OH-terminated amorphous SiO₂ (4.1 OH nm⁻²), Nb atom (in Cl3Nb; bonded to 3 Cl, and to 2 O of the surface) of the adsorbed product of the step O-H* + O-NbCl4* → (O)2NbCl3* + HCl (earlier: NbCl5 binds at O-H and loses Cl as HCl), coverage 0.69 per nm² by HSE06 ΔSCF on r²SCAN+rVV10 geometries (remark: not checked against measurements; one small patch, and a learned potential made the glass; the surface is metastable, as it has a lower form; the product may have lower forms; less sure, as electrons probably drifted into a level that the hole pulls down; less sure for a transition metal in a compound) => Nb 3d5/2 BE shift from Nb with 5 bonded Cl neighbors in NbCl₅ vapor -0.47 eV
bare 4H-SiC(11-20), recoil ejection of C from the surface, kick along the outward normal to the C atom, which has 4 C-Si bonds to the surface and lies 1.56 Å below the highest atom, 1.07 nm² cell at 0 K by HSE06 on r²SCAN geometries (remark: not checked against measurements) => energy required to fully detach neutral C without re-optimisation of any atomic positions 12.10 eV
ZnO, technetium substitutional on zinc, charge +1, spin 2, about Cs symmetry, nucleus: Zn with 4 O at 1.95 to 1.96 Å, 3.41 Å from the atom with the most spin, mean of 2 alike by HSE06 => ⁶⁷Zn quadrupolar coupling constant CQ 6.39 MHz, asymmetry parameter η 0.47, net spin within the atom's Voronoi cell 0.010 electrons, atomic s spin population ρs (PAW sphere) 0.003 electrons, p-orbital spin population in the atom's PAW sphere 0.003 electrons, d-orbital spin population in the atom's PAW sphere 0.004 electrons
second transition state for hydrolysis of the In–Sb bond in the InSb cluster model In(OH)₂(H₂O)-SbH₂ in water, 3 further explicit waters, in pure water, hydrolysis; at this point: H transfer by B3LYP-D4/C-PCM => r(In–Sb_leaving) 4.604 Å, magnitude of the imaginary wavenumber 1230 cm^-1
reaction Rh(cod)(Cp)* → Rh(cyclo[CCHCHCHCH])(cod)* + H* on Rh(111) precovered with 7.6 CO per nm², 1.57 nm² cell, cod: 1,5-cyclooctadiene by harmonic transition-state theory on r²SCAN+rVV10//rev-vdW-DF2 (remark: the same calculation in rev-vdW-DF2 missed its lab check on clean surfaces' barriers; any barrier to entering the layer is left out; the slab's lower magnetic state isn't used; may be too fast, as any rise to the separated fragments isn't counted) => log10 of the reactive sticking coefficient at 300 °C, neglecting site blocking by the layer 0.0
HfSiO4 (I41/amd), B on Si's site next to F on O's site, charge -1, spin 1/2, about Cs symmetry, nucleus: O with 1 Si at 1.65 Å and 2 Hf at 2.10 to 2.11 Å, 2.66 Å from the atom with the most spin by PBEsol on HSE06 geometries (remark: this charge is never the stable one) => ¹⁷O hyperfine coupling (Axx + Ayy + Azz)/3 -60.0 MHz, ¹⁷O anisotropic HFCC A_aniso (A∥ = A_iso + 2A_aniso) -6.57 MHz, e²qQ/h for ¹⁷O -2.27 MHz, net spin within the atom's Voronoi cell 0.053 electrons
Ga-Zn-O in the amorphous phase (Ga:Zn at. ratio 2:1), Zn atom (bonded to 4 O; 2.81 Å from the defect) at interstitial H (charge -1; as H on metal; nearest metals Ga at 1.6 Å, Zn at 2.1 Å, Zn at 2.8 Å, Ga at 2.9 Å and Zn at 3.5 Å) by r²SCAN (remark: not checked against measurements; a learned potential made the glass; usually not the lowest form at this charge; includes a lasting rearrangement of the glass; without the cell's charged background, about 0.2 eV higher per unit of positive charge; with the core hole its sign may differ) => initial-state contribution to the Zn 1s binding energy shift from the average over Zn atoms in the defect-free film -0.46 eV, Zn 1s binding energy shift in the initial-state approximation, relative to the same atom without the defect -0.03 eV
wurtzite GaN with 33.3% Nd on the cation sublattice, stress-free, one quasi-random Ga32Nd16N48 cell by r²SCAN+rVV10 (remark: not checked against measurements) => electromechanical coupling factor kt² 4.4 %